SOGGA gives cubic Ti4Ru8SnGe3 [Pm-3m] (remark: doubtful: it includes the strain energy of another functional's geometry) an alloy formation enthalpy from the Fm-3m parent compounds TiRu2Ge and TiRu2Sn of 11.92 meV atom⁻¹.